## Sr2As3P3 (Cm)
GGA-PBEsol results
near-Fermi-level density of states (DOS, window half-width ≈ 0.4 eV): 0.116 states/eV per atom
SrP3–SrAs3 mixing energy (C2/m endmembers as reference): 34.40 meV per atom

## magnesium zinc gallium oxide MgZnGa4O8 (C2/m), silicon incorporated on the gallium sublattice (SiGa) (4-fold site), sublattice concentration 1/8
r²SCAN results
lattice parameter a: 10.12 angstrom
lattice parameter b: 5.908 angstrom
lattice constant c: 5.850 angstrom
mean dopant–neighbour distance over the 4 closest atoms: 1.678 angstrom
volume change per atom: 0.454 %